- NaLi2Ba3SbBi2 [Imm2, No. 44]: vdW-DF (remark: doubtful: it includes the strain energy of another functional's geometry) energy relative to the ordered Amm2 structure -0.301 meV atom⁻¹
- ordered Nb2MoSi1.5Ge0.5 [Imma, No. 74]: HISS (remark: doubtful: it includes the strain energy of another functional's geometry) energy relative to the ordered Amm2 structure 2.291 meV atom⁻¹
- Mg6SiGe3 [Immm]: WC (remark: doubtful: it includes the strain energy of another functional's geometry) energy relative to the ordered Amm2 structure -1.435 meV atom⁻¹
- ordered Sc0.5In0.25Ga0.25N [Pm, No. 6]: PET-OMat-S (machine-learned potential) energy relative to the ordered Amm2 structure -12.34 meV atom⁻¹